DFT results

## In0.6875Ga0.3125As0.25Sb0.75/InAs1−xSbx (x = 0.375) heterojunction, pseudomorphic on In0.1875Al0.8125Sb(001)
HSE06 + SOC results
remark: a layer has next to no gap
CBO (InAs0.625Sb0.375 relative to In0.6875Ga0.3125As0.25Sb0.75): -0.311 eV
calculated bandgap of In0.6875Ga0.3125As0.25Sb0.75: 0.113 eV
calculated bandgap of InAs0.625Sb0.375: 0.014 eV

## orthorhombic CaAuGe [Imm2], 197Au Mössbauer effect
DFT (r2SCAN) results
quadrupole splitting (QS) at the Au site: 4.29 mm/s
principal EFG component V_zz at the Au site: 40.3 ×10²¹ V/m²
η of the EFG at Au: 0.12